r2SCAN meta-GGA predicts that Ba3Ga4O9 (space group R-3m) has a net magnetic moment μ of 0.0 μ_B/atom.